The As–Ga complex (As_Ga–Ga_As) in zincblende gallium monoarsenide [#216] (charge -1, spin 1/2, about C3v symmetry, nucleus: As with 1 Ga at 2.49 Å and 3 As at 2.52 to 2.53 Å, part of the defect, 2.52 Å from the atom with the most spin) was studied in DD-PBE0 on HSE06 geometries (remark: this charge is never the stable one), where its ⁷⁵As nuclear quadrupole coupling constant equals -166 MHz and its atomic spin population (Voronoi partitioning) equals 0.148 electrons.